formula & system & theory & ground-state Bader charge of Ru [e] & final-state Bader charge of Ru, including the core-hole charge [e] \\
\hline
bare Ru(0001) slab & surface Ru atom (bonded to 9 Ru, and to 2 C of the adsorbate; level with the adsorbate-free surface's top heavy atom) beside intact adsorbed benzotriazole, surface coverage 0.99 nm⁻² & r2SCAN on r2SCAN+rVV10 geometries & 0.08 & -0.22 \\